DFT results

- SiH4* on O-precovered Ru(0001), 11.8 O nm⁻², slab cell with a surface area of 1.02 nm²: RPBE//rev-vdW-DF2 (remark: the same calculation in rev-vdW-DF2 missed its lab check on clean surfaces; it may split as it lands) binding energy to the surface (negative if bound) 0.13 eV
- Si(100)-(2×1) with one OH and one H on each dimer (OH all on the same side of the row) and adsorbed PCl3, associative (non-dissociative) adsorption at 0.85 nm⁻²: HSE06-D3//r2SCAN+rVV10 (remark: not checked against measurements; at best metastable, as a reacted form is lower in r2SCAN+rVV10) ΔE_ads (negative means binding) -0.55 eV